Calculated properties

Sc3Se2S2 (C2/m), +3% biaxial strain in the (001) plane by DFT-r2SCAN (remark: without LO-TO splitting) -> maximum zone-center phonon frequency (no LO-TO splitting) 296 cm-1
Ga$_2$TaZr$_3$ (No. 42) by MACE-MPA-0 (machine-learned potential) (remark: without LO-TO splitting) -> maximum zone-center phonon frequency (no LO-TO splitting) 177 cm-1
Ag$_3$AsSe$_4$ (No. 215) by BLYP (remark: without LO-TO splitting) -> maximum zone-center phonon frequency (no LO-TO splitting) 185 cm-1
SrCaLa4In2N2 (I4/mmm), +3.6% uniaxial strain along [110] by DFT-r2SCAN (remark: without LO-TO splitting) -> maximum zone-center phonon frequency (no LO-TO splitting) 388 cm-1
hcp Ag, +1% biaxial strain in the (11-20) plane by DFT-HSE06 (remark: without LO-TO splitting) -> maximum zone-center phonon frequency (no LO-TO splitting) 154 cm-1
Hg$_4$SSe$_2$Te (No. 160) by PET-OMat-S (machine-learned potential) (remark: without LO-TO splitting) -> maximum zone-center phonon frequency (no LO-TO splitting) 224 cm-1
Pt$_7$Sb (No. 225) by DFT-HSE06 (remark: without LO-TO splitting) -> maximum zone-center phonon frequency (no LO-TO splitting) 186 cm-1
Ga$_4$Sn (No. 12) by DFT-PBEsol (remark: without LO-TO splitting) -> maximum zone-center phonon frequency (no LO-TO splitting) 202 cm-1
Ti3S5Se (R3) by optB88-vdW (remark: without LO-TO splitting) -> maximum zone-center phonon frequency (no LO-TO splitting) 360 cm-1
HScSe (No. 187) by DFT-PBEsol (remark: without LO-TO splitting) -> maximum zone-center phonon frequency (no LO-TO splitting) 1061 cm-1
NiP$_3$Si$_2$ (No. 44), +3% uniaxial strain along [100] by DFT-PBEsol (remark: without LO-TO splitting) -> maximum zone-center phonon frequency (no LO-TO splitting) 499 cm-1
BiPSc$_2$ (No. 194), +1.5% biaxial strain in the (11-20) plane by PET-OMAD-S (machine-learned potential) (remark: without LO-TO splitting) -> maximum zone-center phonon frequency (no LO-TO splitting) 338 cm-1
antiperovskite CNi$_3$Zn by CHGNet 0.3.0 (machine-learned potential) (remark: without LO-TO splitting) -> maximum zone-center phonon frequency (no LO-TO splitting) 445 cm-1
AsBi$_3$Ga$_2$In$_2$ (No. 25) by DFT-r2SCAN (remark: without LO-TO splitting) -> maximum zone-center phonon frequency (no LO-TO splitting) 207 cm-1
Cd$_3$Hg$_3$Se$_2$Te$_4$ (No. 8), -1.2% uniaxial strain along [010] by DFT-r2SCAN (remark: without LO-TO splitting) -> maximum zone-center phonon frequency (no LO-TO splitting) 174 cm-1
GePt (No. 198) by vdW-DF-cx (remark: without LO-TO splitting) -> maximum zone-center phonon frequency (no LO-TO splitting) 220 cm-1
Cu3Ti-type Cu$_3$Sn by DFT-HSE06 (remark: without LO-TO splitting) -> maximum zone-center phonon frequency (no LO-TO splitting) 206 cm-1
barium calcium platinum oxide BaCaPtO3 (C2/m, monoclinic) by DFT-PBEsol (remark: without LO-TO splitting) -> maximum zone-center phonon frequency (no LO-TO splitting) 665 cm-1
CoHfRuZn (No. 216) by DFT-PBEsol (remark: without LO-TO splitting) -> maximum zone-center phonon frequency (no LO-TO splitting) 200 cm-1
AlAsGa$_3$N$_3$ (No. 6) by DFT-PBEsol (remark: without LO-TO splitting) -> maximum zone-center phonon frequency (no LO-TO splitting) 595 cm-1
BaBrClH (No. 6), +1% biaxial strain in the (001) plane by DFT-PBEsol (remark: doubtful: two programs disagree under PBEsol; without LO-TO splitting) -> maximum zone-center phonon frequency (no LO-TO splitting) 4122 cm-1
CdMgP$_4$Sn$_2$ (No. 82) by r2SCAN+D3(BJ)-ATM (remark: without LO-TO splitting) -> maximum zone-center phonon frequency (no LO-TO splitting) 370 cm-1
PdPt$_6$Ti (No. 123), at 10 GPa by DFT-HSE06 (remark: without LO-TO splitting) -> maximum zone-center phonon frequency (no LO-TO splitting) 222 cm-1
SiTi$_6$Zn (No. 187) by DFT-PBEsol (remark: without LO-TO splitting) -> maximum zone-center phonon frequency (no LO-TO splitting) 305 cm-1
InMnPd$_2$ (No. 225) by MACE-MPA-0 (machine-learned potential) (remark: without LO-TO splitting) -> maximum zone-center phonon frequency (no LO-TO splitting) 157 cm-1
Cd$_4$S$_6$SeZn$_3$ (No. 160), +1% biaxial strain in the (0001) plane by DFT-r2SCAN (remark: without LO-TO splitting) -> maximum zone-center phonon frequency (no LO-TO splitting) 331 cm-1
ZnAt2 (P42/nmc) by rVV10 (remark: without LO-TO splitting) -> maximum zone-center phonon frequency (no LO-TO splitting) 186 cm-1
Sr4BaS5 (I4/mmm) by DFT-HSE06 (remark: without LO-TO splitting) -> maximum zone-center phonon frequency (no LO-TO splitting) 267 cm-1
SnGe4C (I-4m2), at 2 GPa by DFT-PBEsol (remark: without LO-TO splitting) -> maximum zone-center phonon frequency (no LO-TO splitting) 474 cm-1
L12 NbCo3 (Pm-3m) by DFT-HSE06 (remark: without LO-TO splitting) -> maximum zone-center phonon frequency (no LO-TO splitting) 303 cm-1
CsI$_6$LaNa$_2$ (No. 146) by DFT-PBEsol (remark: without LO-TO splitting) -> maximum zone-center phonon frequency (no LO-TO splitting) 153 cm-1
CoCu$_2$Sn$_2$ (No. 156), at 16 GPa by DFT-HSE06 (remark: without LO-TO splitting) -> maximum zone-center phonon frequency (no LO-TO splitting) 279 cm-1